Simulation summary

Task: estimate the PBEsol on HSE06 geometries result for a pair made of an Y-on-Al substitution and an Y-on-Al substitution (Y_Al–Y_Al) in alpha-Al2O3 (R-3c) (charge -1, spin 1/2, about C1 symmetry, nucleus: O with 3 Al at 1.79 to 1.97 Å and 1 Y at 2.11 Å, 3.25 Å from the atom with the most spin).
Answer: ¹⁷O Fermi contact term -66.8 MHz, A_dip(¹⁷O) (A∥ = A_iso + 2A_dip) -6.67 MHz and Voronoi spin population of the atom 0.094 electrons

Task: estimate the HSE06 on r2SCAN geometries result for a Ga atom (bonded to 4 O; 3.54 Å from the defect) at an O vacancy (charge +2; the missing O was bonded to 1 In and 2 Ga; nearest metals Ga at 2.0 Å, Ga at 2.1 Å, In at 2.2 Å, Ga at 3.3 Å and Ga at 3.5 Å) in amorphous indium gallium oxide with an atomic In:Ga ratio of 1:2 (remark: such values missed their lab check; a learned potential made the glass).
Answer: nuclear quadrupole coupling constant C_Q of ⁷¹Ga -24.4 MHz

Task: estimate the B3LYP-D4/C-PCM result for the second transition structure in the aqueous cleavage of the Si-O bond of Si(OSiH3)3-OSiH3 (a cluster model of SiO2) by OH⁻ in the presence of N(CH3)4⁺ (3 further explicit waters, etchant at 1 mol/L, its parts already together, associative path; at this point: Si-O breaks).
Answer: Si–O(leaving group) distance 2.383 angstrom and magnitude of the imaginary frequency ν‡ 158 cm⁻¹

Q: What does HISS + one-dimensional multiphonon theory with HSE06 coupling give for a pair made of a C interstitial defect and a substitutional B impurity (C_i–B_Si) in Si (net spin 0 μB at charge +1 and 1 μB at charge 0) (remark: one vibration describes it poorly; from an extrapolated curve; other routes probably dominate; such values missed their lab check badly, and real capture can be far faster)?
A: The direct multiphonon-emission cross section for conduction-band electron capture at 300 K, q = +1 is 2.1e-21 cm².

Q: What does r2SCAN on HSE06 geometries give for Hf on Si's site next to N on O's site in alpha-quartz SiO2 (P3221) (charge +1, spin 1, about C1 symmetry, nucleus: N with 1 Si at 1.81 Å and 1 Hf at 2.33 Å, part of the defect and with the most spin) (remark: in a test radical the isotropic part was over 25% off the all-electron value)?
A: The isotropic hyperfine parameter A_iso of ¹⁴N is 49.5 MHz and the dipolar hyperfine coupling T of ¹⁴N (A∥ = A_iso + 2T) is -22.0 MHz.

Q: What does r²SCAN give for an H atom (neighbours Zn at 1.75 Å (which has 3 O), In at 1.83 Å (4 O); nearest O at 2.50 and 2.54 Å) at an O vacancy holding two H (charge 0; as two H on metals; the missing O was bonded to 4 In; nearest metals In at 2.1 Å, In at 2.2 Å, In at 2.4 Å, In at 2.6 Å and In at 3.8 Å) in amorphous oxide with a metal composition of In:Ga:Zn = 3:1:1 (remark: such values missed their lab check, which had only other elements; a learned potential made the glass; the structure isn't a minimum in HSE06)?
A: The quadrupolar coupling C_Q(²H) is 0.060 MHz and the electric-field-gradient (EFG) asymmetry η is 0.20.

Q: What does PBEsol at r2SCAN's lattice give for a pair made of a N self-interstitial and a Zr-on-Al substitution (N_i–Zr_Al) in AlN (charge -2, Cs symmetry, local vibrational mode: the 3rd highest of 3, mostly of atoms other than the defect's N)?
A: The harmonic vibrational frequency (72-site supercell, single k-point) is 989 cm⁻¹.

Task: estimate the HISS result for Mg on Cu's site in Cu2O (Pn-3m) (net spin 1 μB at charge 0 and 0 μB at charge -1, in a metastable form at charge -1) (remark: it has rearranged away from the named sites; such values missed their lab check).
Answer: vertical photoionization energy for electron emission from charge state -1 0.83 eV and vertical luminescence energy for valence-band hole capture, initial defect charge -1 2.03 eV

Q: What does r2SCAN-D4/SMD//B3LYP-D4 with 12 explicit outer waters give for the aqueous equilibrium [Sr(C2H7O7P2)(H2O)6]⁺ ⇌ [Sr(C2H6O7P2)(H2O)5] + H2O + H⁺ (ligand, in any protonation state: 1-hydroxyethane-1,1-diphosphonate) (remark: the same calculation in ωB97M-V/SMD missed its lab check; the method's mean absolute error on like measurements is 2.6 log units)?
A: The acid ionization constant (pK_a) at 25 °C is 1.8.

Q: What does r²SCAN give for germanium at the coincidence-lattice interface between the (110) face of Mo and the (001) face of TiN (most stable site, one solute atom per 0.84 nm², matched at 12:10 surface cells, rotated by 26.2°, TiN strained by -1.9% and -4.1%) (remark: an idealized interface, with no sites tried inside the TiN)?
A: The smallest Ge-Mo spacing around the Ge solute is 2.48 angstrom, the smallest Ge-Ti spacing around the Ge solute is 2.55 angstrom, the smallest Ge-N spacing around the Ge solute is 3.39 angstrom, the Q_Bader(Ge solute) is -0.99 e and the V_Vor(Ge solute) is 13.4 Å^3.

Task: estimate the DD-r2SCAN result for a pair made of a Zn vacancy defect and antisite Ga on the Zn sublattice (Vac_Zn–Ga_Zn) in monoclinic InGaZnO4 (P2/m) (with its cations ordered, net spin 1 μB at charge +2 and 0 μB at charge +1) (remark: one charge is never the lowest (negative U); such barriers missed their lab check, and real ones can be far lower).
Answer: classical electron capture barrier at charge +2 from the configuration coordinate diagram 0.11 eV, nonradiative electron capture barrier in the Marcus approximation, charge state +2 before capture 0.14 eV and Marcus barrier for hole capture in charge state +1 0.00 eV

Q: What does rev-vdW-DF2 give for the band of the bend of OH bonded to two Hf (the 2nd highest in wavenumber of 4 such; 2 modes per cell) at the reacting site before the step O-H* + (O)2HfCl2* → (O)3HfCl* + HCl (earlier: HfCl4 binds at O-H and loses Cl as HCl, then the grafted group loses Cl as HCl to another O-H; one surface proton had also moved) on hydroxylated m-HfO2(001) with 7.6 bridging OH/nm² (1.1 nm² cell) (remark: not checked against measurements)?
A: The integrated IR absorption intensity per cell, polarised along the surface normal is 35 km/mol.

Q: What does r2SCAN on HSE06 geometries give for an Ir-on-Zr substitution (Ir_Zr) in monoclinic ZrO2 (charge +1, spin 1, about C1 symmetry, nucleus: Zr with 7 O at 2.02 to 2.37 Å, 3.43 Å from the atom with the most spin) (remark: hardly checked against measurements for such a metal; the ground state is unsure; the isotropic part lacks core polarization; in a test radical the isotropic part was over 25% off the all-electron value)?
A: The b(⁹¹Zr) (axial hf coupling, A∥ = a + 2b) is -0.78 MHz.

Q: What does RPBE give for Ru substituting for Al at the coincidence interface of Al3Sc(111) with Ti(0001) (one solute atom per 0.87 nm², matched at 1:4 surface cells, rotated by 0°, Ti strained by -1.6% and -1.6%) (remark: the same calculation in r2SCAN missed its lab check; an idealized interface, with no sites tried inside the Ti; the conductor would break within itself first)?
A: The change in Griffith work of interfacial separation per solute atom (Rice-Wang, negative if embrittling), solute on the Al3Sc fracture surface is 0.22 eV.

Q: What does harmonic transition-state theory on r2SCAN+rVV10//rev-vdW-DF2 give for the reaction Ru(dmpd)2* → Ru(CH3C(CH2)CC(CH2)CH3)(dmpd)* + H* on Ru(10-11) (dmpd: 2,4-dimethylpentadienyl) (remark: the same calculation in rev-vdW-DF2 missed its lab check on barriers; close to its periodic image, so may depend on the cell's size; the barrier may be far too high, as the path may not begin at the reactant's lowest pose)?
A: The log10 kb (s⁻¹ per site, unit coverages) at 300 °C is -27.9.

Q: What does RPBE//rev-vdW-DF2 give for H adatom on the Mo(321) surface with an initial N(CH3)2 areal density of 3.6 nm⁻² (1.11 nm² cell) (remark: the same calculation in rev-vdW-DF2 missed its lab check on clean surfaces)?
A: The formation energy relative to H2(g) is -0.67 eV and the adsorption energy difference from the bare surface (positive if weaker) is 0.01 eV.